Calculated properties

Compound; Space group; Case; Functional; Result
L1₁-ordered PtCu(01-12) surface; -; -; r²SCAN; "r2SCAN-calculated carbon adsorption energy ΔE_C 2.446 eV; r2SCAN-calculated adsorption energy E_ads for CH3 0.38 eV; r2SCAN adsorption energy of C relative to that of CH3 2.06 eV"
Cu1 Hf2 Pt1(012) surface; P2_1/m, monoclinic; slab: large; r²SCAN; "r2SCAN-calculated carbon adsorption energy ΔE_C 1.17 eV; r2SCAN-calculated oxygen adsorption energy ΔE_O -3.02 eV; r2SCAN-calculated ΔΔE_ads(C − O) 4.187 eV"
Al3 Co4 Sn1(01-18) surface; R-3m, rhombohedral; -; r²SCAN; "r2SCAN-calculated carbon adsorption energy ΔE_C 2.078 eV; r2SCAN-calculated adsorption energy E_ads for CH3 0.55 eV; r2SCAN adsorption energy of C relative to that of CH3 1.52 eV"
DyIr3B2; P6/mmm; (10-10) surface, slab: large; r²SCAN; "r2SCAN-calculated carbon adsorption energy ΔE_C 1.46 eV; r2SCAN-calculated oxygen adsorption energy ΔE_O -1.95 eV; r2SCAN-calculated ΔΔE_ads(C − O) 3.406 eV"
Al1 Co1 Mn2(110) surface; F-43m, cubic; -; r²SCAN; "r2SCAN-calculated carbon adsorption energy ΔE_C 1.853 eV; r2SCAN-calculated adsorption energy E_ads for CH3 0.22 eV; r2SCAN adsorption energy of C relative to that of CH3 1.63 eV"
Au2 Pd5 Y1(114) surface; I4/mmm, tetragonal; -; r²SCAN; "r2SCAN-calculated carbon adsorption energy ΔE_C 1.944 eV; r2SCAN-calculated adsorption energy E_ads for CH3 0.62 eV; r2SCAN adsorption energy of C relative to that of CH3 1.33 eV"
B4 Dy1 Ir6(11-22) surface; P6/mmm, hexagonal; slab: large; r²SCAN; "r2SCAN-calculated carbon adsorption energy ΔE_C 1.49 eV; r2SCAN-calculated oxygen adsorption energy ΔE_O -1.21 eV; r2SCAN-calculated ΔΔE_ads(C − O) 2.696 eV"
Co3Ni; P63/mmc; (0001) surface; r²SCAN; "r2SCAN-calculated carbon adsorption energy ΔE_C 2.403 eV; r2SCAN-calculated adsorption energy E_ads for CH3 0.30 eV; r2SCAN adsorption energy of C relative to that of CH3 2.10 eV"
Ca3 Ni4 Si4; Immm, orthorhombic; -; r²SCAN; "r2SCAN-calculated carbon adsorption energy ΔE_C 2.27 eV; r2SCAN-calculated adsorption energy E_ads for CH3 0.15 eV; r2SCAN adsorption energy of C relative to that of CH3 2.12 eV"
Ba1 Pd3 Sn2(11-21) surface; P6mm, hexagonal; slab: large; r²SCAN; "r2SCAN-calculated carbon adsorption energy ΔE_C 3.31 eV; r2SCAN-calculated oxygen adsorption energy ΔE_O -0.37 eV; r2SCAN-calculated ΔΔE_ads(C − O) 3.675 eV"
Ba1 Ga3 Pd2(10-10) surface; P6/mmm, hexagonal; -; r²SCAN; "r2SCAN-calculated carbon adsorption energy ΔE_C 3.51 eV; r2SCAN-calculated adsorption energy E_ads for CH3 0.62 eV; r2SCAN adsorption energy of C relative to that of CH3 2.89 eV"
PdAsS; P213; (100) surface; r²SCAN; "r2SCAN-calculated carbon adsorption energy ΔE_C 3.832 eV; r2SCAN-calculated adsorption energy E_ads for CH3 0.37 eV; r2SCAN adsorption energy of C relative to that of CH3 3.46 eV"
Al3 Ni1 Y1; Pnma, orthorhombic; -; r²SCAN; r2SCAN-calculated carbon adsorption energy ΔE_C 1.44 eV
Co4 Ga1 Ge3(11-20) surface; R3, rhombohedral; -; r²SCAN; "r2SCAN-calculated carbon adsorption energy ΔE_C 2.13 eV; r2SCAN-calculated adsorption energy E_ads for CH3 0.54 eV; r2SCAN adsorption energy of C relative to that of CH3 1.59 eV"
Pd5 S2(100) surface; C2/c, monoclinic; -; r²SCAN; "r2SCAN-calculated carbon adsorption energy ΔE_C 2.63 eV; r2SCAN-calculated adsorption energy E_ads for CH3 0.98 eV; r2SCAN adsorption energy of C relative to that of CH3 1.65 eV"
Mo1 Nb1(100) surface; Fd-3m, cubic; slab: large; r²SCAN; "r2SCAN-calculated carbon adsorption energy ΔE_C -0.40 eV; r2SCAN-calculated oxygen adsorption energy ΔE_O -2.08 eV; r2SCAN-calculated ΔΔE_ads(C − O) 1.678 eV"